crystal & case & theory & remark & result \\
\hline
H interstitial in an amorphous In-Hf mixed oxide (In:Hf = 5:1 by moles of metal) & average over samples & DD-PBE0 + transition-state theory with r2SCAN prefactors & a learned potential made the glass; the activation energy is too high, to judge by measurements on In-Ga-Zn oxides & activation energy of the defect's diffusivity (charge +1, 100 to 400 °C) 1.25 eV \\
H_i defect in amorphous In-Sn-Zn oxide, cation ratio In:Sn:Zn = 4:1:1 & structure 4, 150 atoms per cell & r2SCAN + transition-state theory & a learned potential made the glass; the activation energy is too high, to judge by measurements on In-Ga-Zn oxides & activation energy of the defect's diffusivity (charge +1, 100 to 400 °C) 1.18 eV; log10 of the diffusivity's Arrhenius prefactor in cm²/s (charge +1, 100 to 400 °C) -1.0 \\